1. Y2MgCu2 (space group P4/mbm, #127), r2SCAN structure: r2SCAN + Boltzmann transport with a constant mean free path (remark: not checked against measurements) [ρ(B) − ρ(0)]/ρ(0) (orbital, B ⊥ J, mean of three axes, Bλ = 100 T nm) 2.5 %, [ρ(B) − ρ(0)]/ρ(0) (orbital, B ⊥ J, mean of three axes, Bλ = 1000 T nm) 45 %, orbital Δρ∥/ρ0 averaged over three axes at Bℓ = 100 T·nm 1.2 %, orbital Δρ∥/ρ0 averaged over three axes at Bℓ = 1000 T·nm 16 %
2. Ti2GaC MAX phase, r2SCAN structure: HSE06 + Boltzmann transport with a constant mean free path (remark: not checked against measurements) [ρ(B) − ρ(0)]/ρ(0) (orbital, B ⊥ J, mean of three axes, Bλ = 100 T nm) 1.6 %, [ρ(B) − ρ(0)]/ρ(0) (orbital, B ⊥ J, mean of three axes, Bλ = 1000 T nm) 51 %, orbital Δρ∥/ρ0 averaged over three axes at Bℓ = 100 T·nm 0.47 %, orbital Δρ∥/ρ0 averaged over three axes at Bℓ = 1000 T·nm 8.0 %